Calculations on the reaction [CH3][N]1[Si]2[N]([CH3])[C]12[CH3]* → cyclo[C(CH3)(NCH3)N(CH3)Si]* on Co(0001) with optB88-vdW//rev-vdW-DF2 (remark: not checked against measurements) yield a reaction energy at infinite separation of the adsorbed species of 0.82 eV.

Calculations on the band of the umbrella of CH3 bonded to C (mixed with the C-C stretch of CH2 bonded to C and Ru; 4 modes per cell) at the reacting site after the step O-H* + Ru(EtCp)(dmpd) → O-Ru(dmpd)* + EtCpH (dmpd = 2,4-dimethylpentadienyl) on α-cristobalite SiO2(101) slab bearing 4.9 single silanols (≡Si-OH) per square nanometer of surface (A_cell = 1.6 nm²) with r²SCAN+rVV10 (remark: such values missed their lab check in r2SCAN+rVV10; the product may have lower forms) yield an intensity-weighted average harmonic wavenumber of 1394 cm⁻¹ and a harmonic band position after H → D exchange of 1176 cm⁻¹.

With HSE06 ΔSCF on r²SCAN geometries, we obtain for the nearest metal to an H on metal at interstitial H (charge -1) in a-InGaZnO (In:Ga:Zn = 3:1:2) (remark: not checked against measurements; a learned potential made the glass; without the cell's charged background, about 0.2 eV higher per unit of positive charge; some sites aren't minima in HSE06; some sites include a lasting rearrangement of the glass; most sites probably have a lower form) a mean shift in Ga 2p core-electron binding energy (ΔCEBE) across 5 sites where the atom is gallium, measured from that element's average in the defect-free film of -0.05 eV, a lower end of the range of Ga 2p binding-energy shifts ΔEb at 5 Ga sites (zero at the Ga mean of the film without defects) of -0.36 eV, a Ga 2p core-level binding energy shift relative to the Ga average in the defect-free film (maximum over 5 sites where the atom is Ga) of 0.21 eV, a mean shift in Zn 2p core-electron binding energy (ΔCEBE) across 13 sites where the atom is zinc, measured from that element's average in the defect-free film of 0.03 eV, a lower end of the range of Zn 2p binding-energy shifts ΔEb at 13 Zn sites (zero at the Zn mean of the film without defects) of -0.42 eV and a Zn 2p core-level binding energy shift relative to the Zn average in the defect-free film (maximum over 13 sites where the atom is Zn) of 0.55 eV.

With rev-vdW-DF2, we obtain for a stack of α-In2Se3-type In2S3 (fourfold side up), α-In2Se3-type In2S3 (fourfold side down) and α-In2Se3-type In2S3 (fourfold side down) (bottom to top) in AcBbA BaAcB AbBcA stacking (atomic planes listed from the bottom, A/B/C for anions and a/b/c for cations) (remark: not checked against measurements; rough, as the gap is nearly or fully closed; this method probably binds layers somewhat too strongly) an interlayer adhesion energy per interface of 16.05 meV/Å^2.